First-principles data

formula	space group	case	theory	result
Sc5Si6	Cmmm	-	r2SCAN	r2SCAN square-wire resistivity ρ (w = 8 nm, T = 300 K, any SOC correction included) 19.0 μΩ·cm; r2SCAN Drude scattering time τ of electrons at 300 K, including any SOC correction 17.6 fs; electrical resistivity due to phonon scattering at 77 K in the Ziman approximation, using r2SCAN with any correction for spin-orbit interaction 2.35 μΩ·cm; Drude plasma energy at the r2SCAN level, with any correction for the spin-orbit interaction 3.33 eV; d ln ρe-ph/dT at T = 300 K (r2SCAN, SOC-corrected where applicable) 0.404 % per K; resistivity anisotropy ρ_max/ρ_min (r2SCAN, with any spin-orbit correction) 4.33
ordered Sn₀.₅Ge₀.₅O₂	#109	-	r2SCAN	shear modulus 107 GPa; elastic modulus (E) 277 GPa
Li₃Mg₂ZnAs₃	#119	bands: hse06, direction: fastest, kelvin: 300, field: 100, length: 50	ensemble Monte Carlo (on r²SCAN's valleys corrected by HSE06)	Monte Carlo electron mobility along the field 220 cm2/V·s
CsCu₃SeS₂	#131	-	r2SCAN	bulk modulus B0 66 GPa
Hg2CdZnBr8	R3m	-	r²SCAN+rVV10	mass density 6.00 g/cc; energy relative to competing phases 34 meV atom⁻¹; cohesive energy per atom 2.11 eV atom⁻¹
TaMoRe₂(111) slab	#225	-	r2SCAN	vacuum work function 4.03 eV
La3Pd4	R-3	-	r2SCAN	mean atomic volume 23.5 Å³ per atom
LuCuO₂	#166	-	r2SCAN	computed Eg (direct) 2.98 eV